MgPb$_{2}$SnSe$_{4}$ (C2/m, #12) by HSE06 hybrid DFT -> computed band gap 0.7 eV
MnZn$_{2}$N$_{3}$ (1 0 0) (Cmc2$_{1}$, #36), 9.4-Å-thick slab by HISS (remark: not the ground state) -> largest spin moment on one atom 2.010 μB
Sc$_{3}$NiZn$_{2}$ (0 1 0) (Cmmm, #65), 13.7-Å-thick slab by r2SCAN meta-GGA -> work function 3.9 eV
SrTa$_{4}$O$_{11}$ (P6$_{3}$22, #182), Na$_\text{Ta}$ defect (site 1 of 2), site fraction 1/8 by DFT-LDA (remark: doubtful: it includes the strain energy of another functional's geometry) -> substitution energy 14.5 eV
RuIr$_{4}$Co$_{3}$ (1 1 0) (P4/mmm, #123), 3.7-Å-thick slab by vdW-DF-cx (remark: doubtful) -> work function 4.8 eV
La$_{2}$ZrRh$_{4}$Sb$_{3}$ (P$\bar{4}$m2, #115), neutral Zr$_\text{Rh}$ defect (site 3 of 3), 30-site supercell by DFT (PBEsol) -> density of states within about 0.4 eV of the Fermi level 0.770 states/eV per atom
Ga2Al5P5As2 (Cm), neutral Al vacancy (site 5 of 5), 28-atom cell by r2SCAN meta-GGA (remark: doubtful: the moment doesn't fit the electron count, so bands are partly filled on this k-mesh) -> net spin moment of the cell 1.667 μB, largest spin moment on one atom 0.358 μB
W$_{4}$STe$_{7}$ (Cm, #8), neutral Te$_\text{W}$ defect (site 3 of 4), 24-site supercell by HSE06 hybrid DFT -> computed gap between filled and empty levels 0.000 eV
Ta$_{5}$As$_{2}$P$_{3}$ (P$\bar{6}$m2, #187), neutral Vac$_\text{P}$ defect (site 2 of 2), 30-site supercell by HSE06 hybrid DFT -> density of states within about 0.4 eV of the Fermi level 0.237 states/eV per atom
Bi$_{2}$O$_{2}$S (1 0 0) (Pnnm, #58), 7.6-Å-thick slab by PET-OMat-S (machine-learned potential) -> surface energy 0.4 J/m2
famatinite-type Cu$_{3}$AsSe$_{4}$, Ge$_\text{Cu}$ defect (site 2 of 2), site fraction 1/12 by PET-OMAD-S (machine-learned potential) -> substitution energy 0.7 eV
BaPd$_{2}$Au (11$\bar{2}$0) (R$\bar{3}$m, #166), 9.2-Å-thick slab by HSE06 hybrid DFT -> work function 3.4 eV